amorphous SiO₂ with 4.1 OH groups/nm², C atom (in C8H11O2Si; bonded to 3 H and O; one of 2 alike) of the adsorbed product of the step O-H* + SiPh(OMe)3 → O-SiPh(OMe)2* + MeOH, at a coverage of 0.69/nm² / PBEsol ΔSCF on r2SCAN+rVV10 geometries (remark: not checked against measurements; one small patch, and a learned potential made the glass; the surface is metastable, as it has a lower form; the product may have lower forms) / core-level C 1s binding-energy shift (relative to C bonded to 3 H and O in gaseous SiPh(OMe)3) 0.19 eV